Computed values

r²SCAN gives Au$_{4}$Mg$_{6}$Ba in P$\bar{6}$m2 a calculated E$_{gap}$ with SO coupling of 0.00 eV.
r2SCAN+rVV10 shifted to the HSE06 gap gives SnKCsSeS$_{2}$ in C2/m a zero-frequency electronic refractive index of 2.04, an ε$_{∞}$ of 4.15, a RI at 589 nm of 2.13, a birefringence in the long-wavelength limit of 0.160, a birefringence Δn at 589 nm of 0.192 and an Abbe no. of 14.
r²SCAN gives TiSc$_{2}$K$_{2}$S$_{6}$ in C2/m a calculated energy gap of 1.29 eV.
r²SCAN gives V2FeRu3 in P4/mmm an average Bader charge of V of 1.15 e, an average Bader charge of Fe of 0.50 e and an average Bader charge of Ru of -0.93 e.
HSE06 gives AlCoF6 in P-1, no. 2 a calculated energy gap of 3.97 eV.
r²SCAN gives CuMgCaGe$_{2}$ in I$\bar{4}$m2 an average interband contribution to Im(ε) in the 800–2500 nm range of 8.9.
r²SCAN predicts that MoDy$_{2}$O$_{6}$ in C2/c has a VB1–VB2 splitting of 0.30 eV.
r²SCAN gives Ti$_{3}$Y$_{2}$O$_{9}$ in Pnma a stiffness coefficient c$_{11}$ of 309 GPa, a stiffness coefficient c$_{12}$ of 102 GPa, a stiffness coefficient c$_{13}$ of 130 GPa, a stiffness coefficient c$_{22}$ of 341 GPa, a stiffness coefficient c$_{23}$ of 126 GPa and a stiffness coefficient c$_{33}$ of 288 GPa.
r²SCAN gives CuCr5S8 in F-43m a bare plasma frequency ω$_{pl}$ of 1.23 eV, a √⟨v_F²⟩ of 1.75 ×10⁵ m/s, an interconnect figure of merit ρλ of 64.6 ×10⁻¹⁶ Ω m² and a transport spin polarization of 100 %.
r²SCAN gives LiK$_{2}$CsH$_{4}$ in Cmcm an average Bader charge of Cs of 0.76 e, an average Bader charge of K of 0.78 e, an average Bader charge of Li of 0.87 e and an average Bader charge of H of -0.80 e.
r²SCAN predicts that InNb$_{4}$C$_{2}$P in P$\bar{6}$m2 has a CIELAB lightness L* of 76, a redness (a*) of -2, a b* of 0.00 and a C* of 2.
r²SCAN predicts that BiIn$_{2}$Pt$_{9}$ in P4/mmm has an ε$_{2}$^inter(3 eV) of 21 and an ε$_{2}$^inter(5 eV) of 6.9.
r²SCAN predicts that Sr3Ni4Ir2 in C2/m has a stiffness coefficient c$_{44}$ of 48.2 GPa, a stiffness coefficient c$_{55}$ of 21.4 GPa, a stiffness coefficient c$_{66}$ of 22.5 GPa, a stiffness coefficient c$_{15}$ of -16.9 GPa, a stiffness coefficient c$_{25}$ of 10.2 GPa and a stiffness coefficient c$_{35}$ of 4.3 GPa.
r2SCAN+rVV10 gives AgBiBr6Pb in P-31c, no. 163 a DOS-weighted average of E − E$_{VBM}$ over occupied Bi 6s states of -10.06 eV, an occupation n_6p per Bi atom of 2.0, an occupation n_4p per Br atom of 5.4 and a DOS-weighted average of E − E$_{VBM}$ over occupied Br 4p states of -2.22 eV.
r2SCAN+rVV10 predicts that C18H24N10O12Zn in P-1 has a volume of 8.9 Å^3/atom.
r2SCAN+U gives RbMnO2 in P-1 a stiffness coefficient c$_{45}$ of -2.8 GPa, a stiffness coefficient c$_{46}$ of 0.9 GPa and a stiffness coefficient c$_{56}$ of -1.3 GPa.